With r2SCAN, we obtain for the (10-2) surface plane of Ca4Nb2O9 (P21/c, no. 14) a surface energy per unit area of 1.11 J/m^2.
Calculations on the (130) surface plane of Ta11MoSi24 (C2, no. 5) with r2SCAN yield a surface energy per unit area of 2.29 J/m^2.
Calculations on the (10-11) surface plane of Hf4Al2CN (P-3m1, no. 164) with r2SCAN yield a surface energy per unit area of 2.06 J/m^2.
Calculations on the (001) surface of Ti3Tc2Pd (P4/mmm) with r2SCAN yield a surface energy per unit area of 1.96 J/m^2.
With r2SCAN, we obtain for the (230) surface plane of Mg2InPN4 (Pmn21, no. 31) a surface energy per unit area of 1.60 J/m^2.
With r2SCAN, we obtain for the (40-1) surface plane of Sr5Fe5O14 (C2/m, no. 12) a surface energy per unit area of 1.12 J/m^2.
With r2SCAN, we obtain for the (20-23) surface plane of MgAu2Ga (P63/mmc, no. 194) a surface energy per unit area of 0.98 J/m^2.
Calculations on the (0001) surface plane of BaMg6Zn4 (P-6m2, no. 187) with r2SCAN yield a surface energy per unit area of 0.86 J/m^2.
Calculations on the (011) surface plane of HfGa (Pbcm, no. 57) with r2SCAN yield a surface energy per unit area of 1.84 J/m^2.
With r2SCAN, we obtain for the (30-32) surface of ErIrSn (P-62m) a surface energy per unit area of 1.35 J/m^2.
With r2SCAN, we obtain for the (110) surface plane of Ba2In2O5 (Ima2, no. 46) (remark: may be polar) a surface energy per unit area of 1.28 J/m^2.
Calculations on the (321) surface of Ti4Co4Ge7 (I4/mmm) (no spin) with r2SCAN yield a surface energy per unit area of 1.76 J/m^2.
With r2SCAN, we obtain for the (112) surface plane of MgAu2 (I4/mmm, no. 139) a surface energy per unit area of 0.95 J/m^2.
With r2SCAN, we obtain for the (010) surface of Ca2Cu2Si (C2/c) a surface energy per unit area of 0.91 J/m^2.
With r2SCAN, we obtain for the (10-1) surface plane of La2CuSnO6 (P21/m, no. 11) a surface energy per unit area of 1.20 J/m^2.
With r2SCAN, we obtain for the (311) surface plane of AgPt5Se8 (F-43m, no. 216) a surface energy per unit area of 0.62 J/m^2.
Calculations on the (101) surface plane of AgCuIn2Te4 (I-4, no. 82) with r2SCAN+rVV10 yield a surface energy per unit area of 0.46 J/m^2.
Calculations on the (010) surface plane of Hf5Zr2N2 (C2/m, no. 12) with r2SCAN yield a surface energy per unit area of 1.70 J/m^2.
Calculations on the (0001) surface of LiNiBi2 (P-3m1) (no spin) with r2SCAN yield a surface energy per unit area of 0.46 J/m^2.
Calculations on the (011) surface plane of Nd2Nb3Si4 (Pnma, no. 62) with r2SCAN yield a surface energy per unit area of 1.75 J/m^2.
Calculations on the (110) surface of CaMgAl (Imma) with r2SCAN yield a surface energy per unit area of 0.85 J/m^2.
With r2SCAN, we obtain for the (201) surface plane of TlAgS (Pnma, no. 62) a surface energy per unit area of 0.29 J/m^2.
Calculations on the (110) surface of Cu2SiTe3 (Cc) with r2SCAN (remark: may be polar) yield a surface energy per unit area of 0.43 J/m^2.
Calculations on the (111) surface of Zr7Pd3 (P4/mmm) with r2SCAN yield a surface energy per unit area of 1.82 J/m^2.